r2SCAN+U gives layered LiCrO2 in R-3m a ΔEf of -2.4 eV atom⁻¹.
r2SCAN+rVV10 gives Mg2CdO3 in P-3m1 a ΔEf of -2.4 eV atom⁻¹.
r2SCAN+rVV10 predicts that FeW4(N3)23NF in P1 has a ΔEf of 0.5 eV atom⁻¹.
r2SCAN+D4 gives Ta3Se2 in I4/mmm a ΔEf of -0.6 eV atom⁻¹.
r²SCAN predicts that CsLaIr4Ge4 in P4/nmm has a ΔEf of -0.6 eV atom⁻¹.
r2SCANh gives AuIn15Mo8O48 in Cm a ΔEf of -1.8 eV atom⁻¹.
r²SCAN predicts that Ta10Nb5HgBi2 in P4/mmm has a ΔEf of 0.0 eV atom⁻¹.
GGA-PBEsol predicts that Ca2Ru2Al2B in I4/mmm has a ΔEf of -0.4 eV atom⁻¹.
r²SCAN predicts that Si in C2/m has a ΔEf of 0.1 eV atom⁻¹.
r2SCAN+rVV10 predicts that Hg3IrBr9 in P-3 has a ΔEf of -0.5 eV atom⁻¹.
r2SCAN+U gives Ni4Co2O5(O2) in P-3m1 a ΔEf of -1.1 eV atom⁻¹.
HSEsol predicts that In17NbSb6S36 in Pm has a ΔEf of -0.6 eV atom⁻¹.
r²SCAN gives Bi2MgSe4 in P4_122 a ΔEf of -0.7 eV atom⁻¹.
HSE gives Mg2NiO3 in P4/mmm a ΔEf of -2.4 eV atom⁻¹.
r2SCAN+D4 gives La5Ge2Se2 in P-3m1 a ΔEf of -1.4 eV atom⁻¹.
r2SCAN+rVV10 gives Sr9Bi2Te6 in Cmcm a ΔEf of -1.7 eV atom⁻¹.